First-principles data

Sn₃HgPb₂S₆ [P-31m, No. 162] by DFT-LDA -> E_f -0.5 eV atom⁻¹
ZrPtAl [P63/mmc] by HSE -> E_f -1.1 eV atom⁻¹
PbSi₇ [Cmm2, No. 35] by DFT-LDA -> theoretical energy band gap 0.0 eV
TaTi₄CN₄ [P3m1, No. 156] by GGA-PBEsol -> atomic volume 10 A^3/atom
Hf₄GeC₂P [P-6m2, No. 187] by GGA-PBEsol -> atomic volume 15 A^3/atom
LaLu₂NO₂ [P-3m1, No. 164] by DFT-LDA -> atomic volume 14 A^3/atom
ZnGa₂SnAs₄ [I-42m, No. 121] by PET-MAD-S 1.6 (machine-learned potential) -> modulus of rigidity (Hill average) 36.69 GPa, modulus of elasticity (Hill average) 91.44 GPa, stiffness matrix element C11 92.97 GPa, stiffness matrix element C12 42.63 GPa, stiffness matrix element C13 43.83 GPa, stiffness matrix element C33 93.97 GPa
YLuOs₄Si₄ [Cmmm, No. 65] by GGA-PBEsol -> atomic volume 16 A^3/atom
Cd₂MnSe₃ [P6₃mc, No. 186] by GGA-PBEsol (remark: not the ground state) -> modulus of rigidity (Hill average) 14.02 GPa, modulus of elasticity (Hill average) 38.66 GPa, stiffness matrix element C11 73.42 GPa, stiffness matrix element C12 46.78 GPa, stiffness matrix element C13 39.18 GPa, stiffness matrix element C33 80.39 GPa
LaScRu [P4/nmm, No. 129] by GGA-PBEsol -> resistivity ρ at 300 K 51 uOhm cm
Hg₂Zn₃S₂Te₃ [Imm2, No. 44], +2% uniaxial strain along [100], other dimensions held by r²SCAN -> average nearest-neighbor distance 2.574 Å, minimum distance from Te to its nearest neighbors 2.633 Å, maximum distance from Te to its first-shell neighbors 2.816 Å
SrCa₂N₂ [P-3m1, No. 164] by SevenNet-0 (machine-learned potential) -> modulus of rigidity (Hill average) 29.31 GPa, modulus of elasticity (Hill average) 77.38 GPa, stiffness matrix element C11 124.9 GPa, stiffness matrix element C12 61.01 GPa, stiffness matrix element C13 55.83 GPa, stiffness matrix element C33 75.67 GPa
Ba2Zn2OSe2F2 [I4/mmm] by HSE (remark: without LO-TO splitting) -> maximum zone-center phonon frequency (no LO-TO splitting) 339 cm-1
CdZn₃S₃Te [Cm, No. 8] by WC -> electron band mass 0.12 m0
Tl2BaSn2Te4 [C2/m] by HSE -> theoretical energy band gap 0.7 eV
CuPS₄ [P-1, No. 2] by rVV10 -> harmonic average of the effective mass of holes over crystal directions 1.516 m0, modulus of rigidity (Hill average) 6.79 GPa, modulus of elasticity (Hill average) 18.23 GPa, isotropic Poisson ratio (VRH) 0.342
Pb4CdSTe4 [R-3m] by HSE -> theoretical energy band gap 0.8 eV
V₂Ni [Fmmm, No. 69], +2% biaxial strain in the (010) plane, other dimensions held by GGA-PBEsol -> electronic DOS in a window of about ±0.2 eV centered on the Fermi energy 1.051 states/eV per atom, mean Fermi speed 3.242 10⁵ m/s, strain energy Es 13.97 meV/atom, average in-plane normal stress (+ tensile, − compressive) 8.796 GPa
MgAu₂O₄ [I4₁/a, No. 88] by r2SCAN50 -> theoretical energy band gap 6.2 eV
MoTaW4 [Cmmm] by LDA (VWN) -> electronic DOS in a window of about ±0.2 eV centered on the Fermi energy 0.414 states/eV per atom
AuSnAs [P3m1, No. 156] by GGA-PBEsol (remark: without LO-TO splitting) -> maximum zone-center phonon frequency (no LO-TO splitting) 136 cm-1
Ga₃GeCN₃ [Pm, No. 6], at 3 GPa by r²SCAN -> static k value 10
MoPd₄ [I4/m, No. 87] by HSE (remark: without LO-TO splitting) -> maximum zone-center phonon frequency (no LO-TO splitting) 219 cm-1
Al₃InTe₄ [Pm-3m, No. 221] by PBEsol+D3(BJ) -> atomic volume 25 A^3/atom
ZnSiN2 [R-3m] by GGA-PBEsol -> incompressibility 251 GPa
InGa₃Al₂P₆ [Pmm2, No. 25] by HSE -> theoretical energy band gap 2.1 eV
AlB₂PAs₂ [Imm2, No. 44] by r²SCAN -> harmonic average of the effective mass of holes over crystal directions 0.258 m0
ScNi₄Cu [F-43m, No. 216] by DFT-LDA -> theoretical energy band gap 0.0 eV
La₂YAlO₆ [R-3, No. 148] by GGA-PBEsol -> harmonic average of the effective mass of holes over crystal directions 1.397 m0, modulus of rigidity (Hill average) 50.31 GPa, modulus of elasticity (Hill average) 136.2 GPa, stiffness matrix element C11 271.4 GPa, stiffness matrix element C12 120.5 GPa
orthorhombic GeS [Pnma] by r2SCAN+rVV10 (remark: without LO-TO splitting) -> maximum zone-center phonon frequency (no LO-TO splitting) 338 cm-1
BeZn₅Te₆ [P3m1, No. 156] by r²SCAN -> theoretical energy band gap 2.0 eV
Ca₂AgO₆I [R3, No. 146], +1.5% uniaxial strain along [1-100] by DD-r2SCANH -> theoretical lowest direct band-gap energy E_dir 4.181 eV